Calculated properties

Compound, Space group, System, Theory, Result
hexagonal MnCoGe, -, "(0001) biaxial strain, ε = +1.6%", PBE, atomic volume 13 Å³/atom
Mn4As2P, No. 63, -, PBE, largest single-site spin moment (m_max) 2.410 Bohr magnetons
GaSe, -, "sheet, +0.8% uniaxial strain along a shortest lattice vector", HSEsol, ionization potential 6.4 eV
YScO3, P63/mmc, +3% biaxial strain in the (0001) plane, PBE, electron effective mass m* 0.99 m₀